DFT results

Within r2SCAN+rVV10 with HSE06 band edges, a Ga-on-Cu antisite in CuGaTeSe in #9 (growth conditions most conducive to defect formation) (remark: further charges may be stable) is found to have a defect formation energy at mid-gap of 1.38 eV.

Within r2SCAN+rVV10 with HSE06 band edges, a Sb-on-Ge antisite in GeSb4S7 in #11 (growth conditions most conducive to defect formation) is found to have a defect formation energy at mid-gap of -0.22 eV.

The (101) face of CaMnSn in #129 (top layer Ca, then Mn, from the bulk band edges) was studied in r²SCAN, where its conduction band minimum below the vacuum level equals 2.18 eV.

Within HSE06, N on O's site next to Y on Hf's site in monoclinic HfO2 in P21/c (remark: the host may rearrange around N_O–Y_Hf(+5); N_O–Y_Hf(+5) may not be converged) is found to have a net magnetic moment of the defect with charge +5 of 1 μB.

The (10-10) face of MoRu3 in #187 (top layer MoRu, then 2 Ru) was studied in r²SCAN, where its E_vac − E_F equals 4.48 eV.

A N substitutional on P in MgP4 in #14 (Wyckoff 4e, fractional coordinates (0.25, 0.21, 0.75), defect formation energy minimized over allowed chemical potentials) was studied in r2SCAN with HSE06 band edges, where its defect formation energy at the valence band maximum (q = 0) equals 1.28 eV.

Within r²SCAN, the (001) face of Mn3Co4Al in #139 (top layer MnAl, then 2 Co) is found to have an E_vac − E_F of 3.93 eV.

A F substitutional on Se in Ba2BiInSe5 in #36 (on the 4a site, fractional coordinates 0, 0.5, 0.91) was studied in HSE06, where its E(1+/1-) - E_VBM equals 1.60 eV and its E_CBM - E(1+/1-) equals 0.18 eV.

A native Cs interstitial in CsSm(CO3)2 in #15 was studied in DD-RSH-CAM (remark: further charges may be stable; 4f levels left out), where its E(1+/0) - E_VBM equals 7.30 eV and its donor ionization energy (1+/0) equals 1.50 eV.

Within r²SCAN, the (111) face of ZrPt in #221 (top layer Pt, then Zr and, on the other side, top layer Zr, then Pt) is found to have a γ_avg of 1.46 J m⁻² and a mean direction-averaged surface stress (tensile positive) of 3.0 N/m.

The complex formed by interstitial Mn and Ga on a lattice site in Si was studied in HSE06, where its E(1+/0) - E_VBM equals 0.89 eV and its donor ionization energy (1+/0) equals 0.25 eV.

The (100) surface of EuRhGe3 in I4mm (ending in EuRhGe3 over EuRhGe3) was studied in r²SCAN, where its E_surf equals 0.97 J m⁻².

The (001) face of FeRuO4 in #14 (top layer 2 O, then FeRu, from the bulk band edges) was studied in r²SCAN, where its ionization potential (IP) equals 6.15 eV.

Within r2SCAN+rVV10, the (041) face of NbSe5 in #63 (top layer Se, then Se, Nb, 2 Se, Se and 2 Se and, on the other side, top layer Se, then Se, Se, Nb, Se, 2 Se, Se and 2 Se) is found to have a γ_avg of 0.26 J m⁻² and a mean direction-averaged surface stress (tensile positive) of 0.2 N/m.

A native S interstitial in Zn4SeS3 in #160 was studied in r2SCAN with HSE06 band edges, where its unpaired-spin count for q = +1 equals 1, its unpaired-spin count for q = 0 equals 0.00 and its unpaired-spin count for q = -2 equals 0.00.

Within r2SCAN+rVV10, the (121) face of Ba3SiO in #74 (top layer 2 Ba, then Ba) (remark: The ionisation energy lies outside the usual range, so it may be wrong) is found to have an E_surf of 0.59 J m⁻².

Within r2SCAN with HSE06 band edges, a N substitutional on O in double perovskite NaCa2IO6 (4e Wyckoff site, (x, y, z) = (0.18, 0.17, 0.45)) is found to have an E(1+/0) - E_VBM of 1.43 eV, a donor ionization energy (1+/0) of 3.46 eV, an acceptor ionization energy (0/1-) of 2.65 eV and an E_CBM - E(0/1-) of 2.24 eV.

Within r2SCAN with HSE06 band edges, an O substitutional on P in Ag3Sn2Ge3P6 in #217 is found to have an acceptor ionization energy (0/1-) of 0.02 eV and an E_CBM - E(0/1-) of 0.48 eV.

The (110) surface of Ca4P2Te in I-42d (ending in half a plane of Te over Ca, from the bulk band edges) was studied in HSE06, where its ionization potential (IP) equals 4.35 eV.

Within r²SCAN, a neutral vacant Sn site in perovskite CaSnO3 (tin chemical potential at its upper limit) is found to have a total magnetic moment change ΔM of 0.0 μB.

The (11-2) surface of CaCrF5 in C2/c (ending in F over F, F and Ca2Cr2F4, from the bulk band edges) was studied in HSE06, where its ionization potential (IP) equals 8.56 eV.

A vacant Tl site in LiTlNd2Mo4O16 in #15 was studied in r2SCAN with HSE06 band edges (remark: further charges may be stable), where its unpaired-spin count for q = 0 equals 1 and its unpaired-spin count for q = -1 equals 0.00.

Within r2SCAN+rVV10, the (12-1) face of LaAs2 in #14 (top layer La, then LaAs3) is found to have an E_vac − E_F of 3.81 eV.

Within HSE06, N on O's site in BaPr2Sc2O7 in P42/mnm (site 8j at 0.31 0.31 0.29) (remark: further charges may be stable; 4f levels left out) is found to have an E(3+/2+) - E_VBM of 1.10 eV, an E_CBM - E(3+/2+) of 4.08 eV, an E(2+/1+) - E_VBM of 1.43 eV, an E_CBM - E(2+/1+) of 3.74 eV, an E(1+/0) - E_VBM of 1.66 eV and a donor ionization energy (1+/0) of 3.52 eV.